Calculated properties

r²SCAN+U predicts that trigonal F6Mn2Ra in #162 has a mean local plus induced spin moment per Mn atom of 5 Bohr magnetons.

r²SCAN+U gives tetragonal F4FeRb2 in #139 a mean local plus induced spin moment per Fe atom of 4 Bohr magnetons.